B2GP-PLYP-D3(BJ)//ωB97X-D3(BJ) predicts that the gas-phase dissociative ionization e⁻ + OsOF3 → OsF3 + O⁺ + 2 e⁻ (remark: not checked against measurements) has a thermochemical threshold E_th(0 K) of 19.23 eV.

PBEsol on r2SCAN+rVV10 geometries predicts that a vacuum-separated ZrO2 (110) slab containing 8 cation planes and constructed from the non-centrosymmetric orthorhombic structure (space group Pca2_1) (bulk P along [001], H2O surface density of 4 per 37 Å² on each of the two faces) (remark: the same calculation in r2SCAN+rVV10 missed its lab check) has an E_surf (mean of both faces, relative to the crystal and free H2O at 0 K) of -0.71 J m⁻² and an adsorption energy per H2O relative to the bare film (negative if favorable) of -1.298 eV.

rev-vdW-DF2 gives the band of the Si-Si stretch of SiH2 bonded to two Si (mixed with the Si-Si stretch of SiH3 bonded to Si; motion of the slab's own bonds; one mode per cell) at the reacting site after the step Si2H6(g) → Si2H5* + H* (at an adatom and the nearest rest atom (bare Si and bare Si)) on clean Si(111)-2×2 with adatoms (cell area 1.5 nm²) (remark: the product may have lower forms) an ω_harm of 453 1/cm.

r2SCAN ΔSCF on r2SCAN+rVV10 geometries gives a Mo atom (in C10H23MoN3; bonded to 3 N, and to O of the surface) of the adsorbed product of the step O-Mo(NtBu)2(NMe2)* + O → O-Mo(NtBu)2(NMeCH2)* + OH (earlier: Mo(NtBu)2(NMe2)2 binds at O-H and loses NMe2 as HNMe2) on α-cristobalite SiO2(101) with 4.9 single silanols per nm² (coverage 0.61 per nm²) (remark: not checked against measurements; the product may have lower forms; about the mean of a spin-split line; less sure for a transition metal in a compound) a core-level Mo 3d5/2 binding-energy shift (relative to Mo bonded to 4 N in gaseous Mo(NtBu)2(NMe2)2) of 0.40 eV, an initial-state part of the Mo 3d5/2 shift (relative to Mo bonded to 4 N in gaseous Mo(NtBu)2(NMe2)2) of 0.99 eV and a final-state (screening) part of the Mo 3d5/2 shift (relative to Mo bonded to 4 N in gaseous Mo(NtBu)2(NMe2)2) of -0.59 eV.

r2SCAN on HSE06 geometries predicts that a vacant zinc site in GaInO4Zn [P2/m] (Ga and Zn ordered in rows, charge +1, spin 1/2, about C1 symmetry, nucleus: Zn with 5 O at 1.95 to 2.21 Å, 2.87 Å from the atom with the most spin) (remark: the state is in doubt; the isotropic part lacks core polarization) has a ⁶⁷Zn isotropic hyperfine interaction A_iso of -1.62 MHz and a ⁶⁷Zn anisotropic hyperfine constant b (A∥ = a + 2b) of 1.78 MHz.

r2SCAN+rVV10 gives the reaction InMe3 → InMe2* + Me* (dissociative adsorption) on uncovered Mo(110) surface (1.12 nm² surface cell) (remark: not checked against measurements) a reaction energy at the most stable site found, from separated reactants to product of -3.34 eV.

rev-vdW-DF2 gives the reaction Ru(EtCp)2* + O* → Ru(cyclo[C(CHCH3)CHCHCHCH])(EtCp)* + OH* on Ru(10-11) (remark: this method missed its lab check; a lower path, on which other bonds change too, may exist; the barrier may be too low, as DFT didn't follow the whole path) an E_act vs. separately adsorbed reactants of 1.57 eV.

transition-state theory on ωB97M-V//r2SCAN+rVV10 gives the reaction O-H* + HfCp(NMe2)3 → O-Hf(C5H5)(NMe2)2* + HNMe2 (HfCp(NMe2)3 = (cyclopentadienyl)tris(dimethylamido)hafnium) at a full inhibitor layer of iodoethane (bound by EtI → C2H5* + I*; 1.7 per nm²) on amorphous HfO2 with 6.7 OH/nm² (supercell area 1.19 nm², p_gas = 10 Pa) (remark: not checked against measurements; a spectator ligand has slipped on or left its metal; from a constrained structure, not a true saddle; one patch of a glass that a learned potential made; with estimated vibrations) a log10(r_net / s⁻¹) per site at 150 °C, competing reactions neglected of -3.0, a log10(r_net / s⁻¹) per site at 250 °C, competing reactions neglected of -3.8 and a log10(r_net / s⁻¹) per site at 350 °C, competing reactions neglected of -4.3.

r2SCAN+rVV10 predicts that SiCl4 adsorbed at the bare (100) facet of TiN (associative (non-dissociative) adsorption at 0.86 nm⁻²) (remark: at best metastable, as a reacted form is lower in r2SCAN+rVV10) has a shortest Cl-Ti bond length between adsorbate and surface of 2.60 angstrom, a shortest Si-N bond length between adsorbate and surface of 1.71 angstrom and a largest change in Si-Cl bond length on adsorption of 0.201 angstrom.

ωB97M-V//r2SCAN+rVV10 predicts that the reaction N-H* + RuCpEt(CO)2 → N-RuEt(CO)2* + CpH (RuCpEt(CO)2 = dicarbonyl(cyclopentadienyl)(ethyl)ruthenium) at a full inhibitor layer of acetylacetone (enol) (bound by Hacac + NH2* → C5H7O2* + NH3; 3.4 per nm²), less one molecule per cell, on amorphous Si3N4 with 4.3 NH2 and 4.3 NH per nm² (1.16 nm² cell) (remark: not checked against measurements; its edge-sharing tetrahedra may be unusually reactive; one patch of a glass that a learned potential made; the slab has a lower form) has a reaction energy with the products still adsorbed, referenced to the separated reactants of 1.33 eV.

HSE06-D3(BJ)//r2SCAN+rVV10 gives the reaction HfCl4 → HfCl3* + Cl* on amorphous Ta2O5 with 4.7 OH per nm² (1.27 nm² cell) (remark: not checked against measurements; one patch of a glass that a learned potential made; the slab has a lower form) a reaction energy with the products still adsorbed, referenced to the separated reactants of -2.33 eV.

PBE0-D3(BJ)//ωB97X-D3(BJ) predicts that gaseous TiMeCl (name: chloro(methyl)titanium) (remark: the singlet is spin-contaminated, so the true gap is probably about twice this) has a singlet–triplet splitting ΔE_ST (singlet minus triplet, no ZPE) of 0.39 eV.

ωB97M-V//r2SCAN+rVV10 gives SiHMe3 adsorbed on Ge(100)-(2×1), with one Cl on each dimer atom (associative (non-dissociative) adsorption at 0.78 nm⁻²) (remark: not checked against measurements) an E_ads (negative for stable adsorption) of -0.29 eV.

PBE0-D3(BJ)//ωB97X-D3(BJ) predicts that dissociative ionization of gaseous LaH by electron impact to give La + H⁺ + 2 e⁻ (remark: not checked against measurements; includes a large, rough spin-orbit shift; an atom's spin-orbit lowering may be too small) has a thermochemical threshold E_th(0 K) of 16.24 eV.